First-principles data

- β-silicon carbide, Pt substitutional on C (Pt_C): DD-RSH-CAM d_min(Pt–Si), q = +2 2.23 Å, Pt dopant offset from the lattice site at q = +2 0.00 Å, d_min(Pt–Si), q = +1 2.24 Å, Pt dopant offset from the lattice site at q = +1 0.25 Å, d_min(Pt–Si), q = 0 2.25 Å, Pt dopant offset from the lattice site at q = 0 0.42 Å
- homogeneous gas reaction in which NbCl5 and AlH3 swap ligands to yield NbHCl4 and AlH2Cl: transition-state theory with Eckart tunneling on ωB97M-V//ωB97X-D3(BJ) (remark: not checked against measurements; in ωB97M-V at 300 °C it's limited by collisions, so only an upper bound; overstated, as the saddle lies below the reactants) log10 k at 100 °C (high-pressure limit, k in cm³ molecule⁻¹ s⁻¹) -9.4, log10 k at 200 °C (high-pressure limit, k in cm³ molecule⁻¹ s⁻¹) -9.3, log10 k at 300 °C (high-pressure limit, k in cm³ molecule⁻¹ s⁻¹) -9.3, log10 k at 400 °C (high-pressure limit, k in cm³ molecule⁻¹ s⁻¹) -9.2
- protolysis reaction MoF6(g) + CH3CH(CH3)OH(g) → Mo(CH3CH(CH3)O)F5(g) + HF(g): PBE0-D3(BJ)//ωB97X-D3(BJ) (remark: the same calculation in ωB97M-V missed its lab check on transition metals' reaction enthalpies) enthalpy of reaction at 298 K -44.7 kJ/mol
- CO adsorbed on Rh(111) precovered with 4.0 O per nm², 1.01 nm² cell: optB88-vdW//rev-vdW-DF2 (remark: the same calculation in rev-vdW-DF2 missed its lab check on clean surfaces; the search may have missed a lower arrangement of the layer) Ead (negative = bound) -1.89 eV, ΔE_ads relative to the clean surface (positive = weaker adsorption) 0.12 eV
- clean (110) surface of tungsten, C atom (bonded to H, N and C, and to 2 W of the surface) of intact adsorbed pyridine, coverage 0.88 × 10¹⁴ cm⁻²: r²SCAN ΔSCF on r²SCAN+rVV10 geometries (remark: not checked against measurements) core-level C 1s binding-energy shift (relative to C bonded to H, N and C in gaseous pyridine, after adding the adsorbate-free surface's work function) -1.20 eV, initial-state part of the C 1s shift (relative to C bonded to H, N and C in gaseous pyridine, after adding the adsorbate-free surface's work function) 1.92 eV, final-state (screening) part of the C 1s shift (relative to C bonded to H, N and C in gaseous pyridine, after adding the adsorbate-free surface's work function) -3.12 eV
- Ru in place of one Co atom 0.2 Å below the Al/Co-terminated CoAl(110) surface: RPBE on rescaled rev-vdW-DF2 geometries (remark: the same calculation in rev-vdW-DF2 missed its lab check on pure metals; run without spin, though it may be magnetic) substitution energy of Ru for Co relative to solid Ru and ferromagnetic bulk Co -0.17 eV, ΔE_seg (this site minus the equivalent site at 4.1 Å depth) 0.00 eV
- gallium(III) nitride (GaN), Ge substitutional on Ga (Ge_Ga), charge +1, atom: Ga with 4 N at 1.93 to 1.99 Å, 3.2 Å from the defect: HSE06 ΔSCF on r²SCAN geometries (remark: such values missed their lab check, which had only other elements) ΔEB(Ga 2p) relative to the perfect crystal 0.50 eV
- 7-cation-layer unsupported (100) slab of anatase TiO2 (space group I41/amd), uncovered surfaces: r²SCAN+rVV10 (remark: not checked against measurements; the k-mesh can miss a band edge) average ionization potential of the two surfaces 7.34 eV, electron affinity E_vac − EC (avg. of both sides) 4.71 eV, theoretical energy band gap (counting any surface states) 2.6 eV
- the aqueous cleavage of the Si-Si bond of SiH(GeH3)2-SiH3 (a cluster model of SiGe) by F⁻, 3 further explicit waters, etchant at 1 mol/L, associative path: PBE0-D3(BJ)/SMD//B3LYP-D4 (remark: this method missed its lab check; no saddle was found, so a constrained structure stands in for it) relative Gibbs energy of TS2 (Si-Si cleavage, 25 °C, separated reactants = 0) 112.1 kJ/mol
- Sn4Li5Na2 [#166], structure optimized with r2SCAN: r²SCAN + SOC + Boltzmann transport with a constant mean free path (remark: the same calculation in r2SCAN missed its lab check; so anisotropic that a polycrystal's value can lie far from the mean; numerically unsure, as it hardly conducts in one direction) Hall carrier concentration nH at 295 K (from the magnitude of the mean RH) 2.64 ×10²² cm⁻³
- molybdenum (Mo) [#229], freestanding (100) thin film (t = 3.94 nm), 25-atomic-layer-thick film: RPBE on rescaled r²SCAN geometries (remark: this method missed its lab check on elements' work functions) WF 3.65 eV
- amorphous Ga-Zn mixed oxide with a molar Ga-to-Zn ratio of 1:2, Zn atom (neighbours O at 1.88, 1.95, 2.03 and 2.07 Å; H at 1.92 Å; nearest metal Zn at 2.81 Å; 1.92 Å from the defect) at interstitial H (charge 0; as H on metal; nearest metals Zn at 1.7 Å, Zn at 1.9 Å, Zn at 2.9 Å, Zn at 3.0 Å and Ga at 3.1 Å): DFT (r2SCAN) (remark: a learned potential made the glass; this form is never the stable one in HSE06) s-channel spin population in the atom's projector augmented-wave sphere -0.007 electrons, np↑ − np↓ within the atomic PAW sphere 0.000 electrons, d component of the site-projected spin magnetisation (PAW sphere) 0.054 electrons
- 2H-MoS2 [P63/mmc], F on S's site next to interstitial H, 2H polytype, at the measured lattice, charge 0, atom: F with 2 Mo at 2.16 Å and 2 S at 2.68 Å, part of the defect: r²SCAN ΔSCF (remark: such values missed their lab check, which had only other elements) F 1s BE shift referenced to the fluorine-on-sulfur defect with charge -1 0.61 eV, initial-state term of ΔEB(F 1s) (reference: F on the S site, defect charge -1) 0.50 eV, F 1s XPS shift due to final-state effects (referenced to fluorine substituting for sulfur in the -1 charge state) 0.11 eV
- adlayer of MeCp on Si-terminated ZrSi2(021) (axes c < a < b), supercell area of 1.53 nm²: rev-vdW-DF2 work function at a coverage of 2.6 per nm² 3.61 eV, Δq_Bader per adsorbate (mean, negative for electron gain) at 2.6 nm⁻² -0.65 e, work function at a coverage of 3.3 per nm² 3.43 eV, Δq_Bader per adsorbate (mean, negative for electron gain) at 3.3 nm⁻² -0.66 e, work function at a coverage of 3.9 per nm² 3.61 eV, Δq_Bader per adsorbate (mean, negative for electron gain) at 3.9 nm⁻² -0.64 e
- the gas-phase dissociative electron attachment e⁻ + CF3CH=CF2 → CF2=CH + CF3⁻, parent molecule: 1,1,3,3,3-pentafluoropropene: PBE0-D3(BJ)//ωB97X-D3(BJ) (remark: not checked against measurements) thermodynamic energy threshold E_thr at 0 K 3.12 eV
- a free-standing (101) film of 6 cation layers cut from tetragonal (P42/nmc) HfO2, indexed on a 3.6 × 3.6 × 5.2 Å cell, bare, doped with 2 La for Hf and 1 O vacancy per 45 Å² cell, dopants in the second cation layer: LDA on r²SCAN+rVV10 geometries (remark: the same calculation in r2SCAN+rVV10 missed its lab check; the doped film is only metastable; includes the doped film's leaving its phase with the dopants in the middle) energy of segregation from the slab's innermost layers (negative when energetically favourable) 0.025 eV per La
- PdTeI [#131], structure optimized with r2SCAN: PBEsol + Boltzmann transport with a constant mean free path (remark: the same calculation in r2SCAN missed its lab check; without dispersion, so weakly bound layers or chains may lie too far apart; so anisotropic that a polycrystal's value can lie far from the mean) ordinary RH at 295 K (H ∥ a, low-field limit, negative if electron-like) -5.79 ×10⁻¹⁰ m³/C, low-field ordinary Hall coefficient RH at 295 K for B ∥ c -128 ×10⁻¹⁰ m³/C, orientation-averaged normal Hall coefficient at 295 K (low field, negative for n-type conduction) -46.4 ×10⁻¹⁰ m³/C
- amorphous HfO2 with 6.7 OH per 100 Å² of surface, dichlorobis(cyclopentadienyl)hafnium adsorbed, A = 1.19 nm², P = 10 Pa: transition-state theory on ωB97M-V//r²SCAN+rVV10 (remark: not checked against measurements; one patch of a glass that a learned potential made) log10 of the equilibrium fractional coverage by the intact molecule at 250 °C, ignoring reactions -0.3
- AlPt5P [#123], structure optimized with r2SCAN: hybrid DFT (HSE06) mean Fermi velocity vF 9.44 ×10⁵ m/s
- β polymorph of Ga2O3 (C2/m) with 9.5×10²⁰ niobium atoms per cm³ in place of 2.5% of its gallium atoms, periodic neutral impurity centers of C1h symmetry, 6 O in the first coordination shell, pristine r2SCAN lattice vectors, non-SOC calculation: LAK on r²SCAN geometries (remark: the same calculation in HSE06 missed its lab check; dopant states pin the Fermi level, so the carrier count is an estimate) rigid-band blue shift of the absorption edge of the undoped host at the same electron density 0.684 eV, Drude effective mass of the dopant-free host with as many conduction electrons, modelled with rigid bands 0.370 m_0, rigid-band unscreened plasma energy of the pristine host at equal electron density 1.30 eV
- substitutional Cl at the O site in amorphous InGaZnO4 quenched at 3 K/ps, where the host O had bonds of 1.99 Å to Zn and 2.03 and 2.05 Å to In, Fermi level at the bottom of the conduction band, with respect to 1/2 Cl2 and 1/2 O2: DD-PBE0 (remark: a learned potential made the glass; not checked against measurements; one site in one model) E_f (q = +1) 1.70 eV
- O-site N dopant in amorphous InGaZnO (In/Ga/Zn = 1/2/1), n-type limit (EF at the CBM), ½N2 and ½O2 reservoirs, O site with pre-defect bonds Zn–O 1.93, 1.94, 2.01 Å and Ga–O 2.02 Å: DFT (r2SCAN) (remark: a learned potential made the glass; not checked against measurements, and a related check on crystals missed; one site in one model) E_f (q = +1) 5.70 eV, E_f (q = -1) 4.42 eV
- Rh3CaB2 [#191], structure optimized with r2SCAN: HSE06 + Boltzmann transport with a constant mean free path (remark: the same calculation in r2SCAN missed its lab check; a component's sign depends on the scattering that is assumed) ordinary RH at 295 K (H ∥ a, low-field limit, negative if electron-like) 2.66 ×10⁻¹⁰ m³/C, low-field ordinary Hall coefficient RH at 295 K for B ∥ c 3.10 ×10⁻¹⁰ m³/C, orientation-averaged normal Hall coefficient at 295 K (low field, negative for n-type conduction) 2.81 ×10⁻¹⁰ m³/C
- free pair of neutral copper and mercury atoms, most stable electronic state found, E = 0 for the dissociated atoms: scalar-relativistic PBE0 (remark: not checked against measurements) V(r = 0.35 Å) 8117.8 eV, V(r = 0.4 Å) 5540.0 eV, V(r = 0.45 Å) 3911.6 eV, V(r = 0.5 Å) 2816.2 eV, V(r = 0.6 Å) 1484.8 eV, V(r = 0.7 Å) 820.4 eV